Simulation summary

| Compound | Symmetry | System | Method | Remark | Result |
|---|---|---|---|---|---|
| Sr2InAlO5 | Cmc21 | - | r2SCAN | - | rms displacement of Al along the a axis at 298 K 0.064 Å; RMS atomic displacement (Al, b axis, 298 K) 0.088 Å; r.m.s. amplitude of thermal vibration of Al along the c-axis at T = 298 K 0.074 Å; rms displacement of O along the a axis at 298 K 0.077 Å; RMS atomic displacement (O, b axis, 298 K) 0.089 Å; r.m.s. amplitude of thermal vibration of O along the c-axis at T = 298 K 0.086 Å |
| Rb2(OH)Br | P21/m | electrons | HSE06 with spin–orbit coupling | - | thermopower at 900 K for a doping level of 1e+18 cm⁻³ -518 μV K⁻¹; thermopower at 900 K for a doping level of 1e+19 cm⁻³ -322 μV K⁻¹; thermopower at 900 K for a doping level of 1e+20 cm⁻³ -143 μV K⁻¹ |
| Zn3La3Ge2SbO14 | P321 | holes | HSE06 with spin–orbit coupling | The holes are so heavy that they may hop rather than move in bands, which the calculation assumes | thermopower at 600 K for a doping level of 1e+18 cm⁻³ 820 μV K⁻¹; thermopower at 600 K for a doping level of 1e+19 cm⁻³ 622 μV K⁻¹; thermopower at 600 K for a doping level of 1e+20 cm⁻³ 423 μV K⁻¹; thermopower at 600 K for a doping level of 1e+21 cm⁻³ 223 μV K⁻¹ |
| NiSrSi3 | I4mm | - | r2SCAN | - | critical temperature for superconductivity with Coulomb parameter μ* = 0.10 1.7 K; critical temperature for superconductivity with Coulomb parameter μ* = 0.16 0.33 K |
| AcOCl | P4/nmm | - | r2SCAN | - | r.m.s. amplitude of thermal vibration of Ac along the c-axis at T = 298 K 0.079 Å; root-mean-square displacement of actinium perpendicular to the c axis at 298 K 0.072 Å; r.m.s. amplitude of thermal vibration of O along the c-axis at T = 298 K 0.095 Å; root-mean-square displacement of oxygen perpendicular to the c axis at 298 K 0.081 Å; r.m.s. amplitude of thermal vibration of Cl along the c-axis at T = 298 K 0.103 Å; root-mean-square displacement of chlorine perpendicular to the c axis at 298 K 0.117 Å |
| Ga3CuAs2Te2 | P-4m2 | evaluated at temperature T = 300 K | r2SCAN+rVV10 | - | cubic anharmonic force as a percentage of the harmonic force at classical thermal displacements 18; percentage contribution of four-phonon processes to the scattering of heat-carrying phonons 13; tunnelling contribution as a percentage of thermal conductivity 0.00 |
| PdTa2S6 | C2/m | - | PBEsol with spin–orbit coupling | - | electron–phonon mass-enhancement parameter λ 0.30; share of the total EPC constant due to the three lowest-frequency phonon branches 40 %; superconducting critical temperature Tc 0.00 K; anisotropic Tc 0.00 K; renormalized Sommerfeld coefficient γ0(1 + λep) 4.1 mJ/(K² mol of formula units); N(EF) for both spins 0.15 per eV per atom |
| Sc4Y3LaO12 | Pm | electrons | r2SCAN with spin–orbit coupling | - | thermopower at 900 K for a doping level of 1e+18 cm⁻³ -782 μV K⁻¹; thermopower at 900 K for a doping level of 1e+19 cm⁻³ -584 μV K⁻¹; thermopower at 900 K for a doping level of 1e+20 cm⁻³ -386 μV K⁻¹; thermopower at 900 K for a doping level of 1e+21 cm⁻³ -193 μV K⁻¹ |
| Sc4As3S | Cmmm | - | r2SCAN | - | ħΩ_p 3.9 eV; root-mean-square Fermi velocity 0.70 ×10⁶ m/s; N(EF) for both spins 0.24 per eV per atom; electron–phonon mass-enhancement parameter λ 0.19; electron–phonon transport coupling constant λtr 0.24; phonon energy at which the cumulative transport electron-phonon coupling reaches half its total 28 meV |
| Hf2FePtBi2 | I-42d | at 300 K | r2SCAN | - | phonon thermal conductivity 6.7 W m-1 K-1; isotopically pure κph 6.8 W m-1 K-1; lattice thermal conductivity at a crystallite size of 100 nm 4.1 W m-1 K-1; lattice thermal diffusivity 3.6 mm²/s; isochoric heat capacity Cv 1.89 MJ/(m³ K); heat-capacity-weighted anharmonic phonon linewidth as a percentage of frequency 0.74 |
| omeiite (OsAs2) | - | holes | r2SCAN with spin–orbit coupling | The undoped crystal's own electrons and holes change the coefficient by 10 μV/K or more up to 10¹⁸ per cm³ at 600 K and up to 10¹⁹ at 900 K, and the second set's often at heavier doping and lower temperature too. Those values, of which some even have their sign reversed, hang on the gap, and on giving electrons and holes the same relaxation time. r2SCAN usually makes a gap too narrow. HSE06 gives these bands a gap of 1.20 eV | thermopower at 900 K for a doping level of 1e+18 cm⁻³ -142 μV K⁻¹; thermopower at 900 K for a doping level of 1e+19 cm⁻³ 291 μV K⁻¹; thermopower at 900 K for a doping level of 1e+20 cm⁻³ 373 μV K⁻¹; thermopower at 900 K for a doping level of 1e+21 cm⁻³ 189 μV K⁻¹ |
| Bi2Ca4O9 | P-3c1 | - | r2SCAN | - | calcium phonon band centre 229 1/cm; bismuth phonon band centre 150 1/cm; oxygen phonon band centre 387 1/cm |
| Gd4Al4O11 | Pm | - | r2SCAN and PBEsol | - | C44 138 GPa; C55 95.4 GPa; C66 133 GPa; C15 -4.6 GPa; C25 -3.7 GPa; C35 -0.2 GPa |
| DyAlO3 | Pnma | - | r2SCAN | - | upper limit of the phonon spectrum 759 1/cm; highest LO phonon frequency at Γ 759 1/cm; mean phonon frequency 400 1/cm; Debye temperature θD from the average phonon frequency 768 K; largest phonon band gap 32 1/cm; energy of zero-point lattice vibrations 74.4 meV atom⁻¹ |
| Hf5BN4 | I4/m | - | r2SCAN | - | coefficient of thermal expansion (CTE) in the a direction at 300 K 6.3 ppm/°C; αb (300 K) 6.3 ppm/°C; axial thermal expansivity αc at 300 K 6.9 ppm/°C |
| AgScSeS | R3m | - | r2SCAN | - | upper limit of the phonon spectrum 370 1/cm; highest LO phonon frequency at Γ 370 1/cm; mean phonon frequency 161 1/cm; Debye temperature θD from the average phonon frequency 310 K; largest phonon band gap 16 1/cm; energy of zero-point lattice vibrations 30.0 meV atom⁻¹ |